DFT results

the reaction CH2CH(CH2)O* → CH2CH(CH)O* + H* on Mo(111) by optB88-vdW//rev-vdW-DF2 (remark: the same calculation in rev-vdW-DF2 missed its lab check) => activation barrier from the adsorbed reactant 0.88 eV
the reaction Ru(EtCp)2* → Ru(EtCp)* + (EtCp)* on Ru(0001) precovered with 5.0 O per nm², 1.59 nm² cell by rev-vdW-DF2 (remark: this method missed its lab check on clean surfaces' barriers; a lower path, on which other bonds change too, may exist; the path may rise further; only an estimate, as no saddle converged) => activation barrier from the adsorbed reactant 1.75 eV
Ir(CH2CHCCH2)* → Ir* + CH2CHCCH2* on the Ir(111) surface by r2SCAN+rVV10//rev-vdW-DF2 (remark: the same calculation in rev-vdW-DF2 missed its lab check) => activation barrier from the adsorbed reactant 0.51 eV
the reaction CH2CNHCH2* → CH2CNHCH* + H* on Rh(111) by rev-vdW-DF2 (remark: this method missed its lab check) => activation barrier from the adsorbed reactant 0.70 eV
decomposition of surface-bound CH2CCH to surface-bound CHCCH and hydrogen adatom on Cu(111) by rev-vdW-DF2 (remark: this method missed its lab check) => activation barrier from the adsorbed reactant 1.34 eV
dissociation of adsorbed Mo(OH)Cl4 into adsorbed MoCl4 and OH on Si-terminated hexagonal MoSi2(10-11) by r2SCAN+rVV10//rev-vdW-DF2 (remark: the same calculation in rev-vdW-DF2 missed its lab check; the surface itself rearranges) => activation barrier from the adsorbed reactant 0.77 eV
the reaction HCN* → CH* + N* on Si-terminated C54-TiSi2(111) by RPBE//rev-vdW-DF2 => activation barrier from the adsorbed reactant 1.07 eV, energy of the transition state relative to the gas-phase reactant 0.32 eV